DFT results

Compound & Symmetry & Method & D(E) averaged from about 0.2 eV below to about 0.2 eV above E$_F$ [states/eV per atom] \\
\hline
Sc$_2$HfAg & P4/mmm & r2SCAN+SOC & 0.957 \\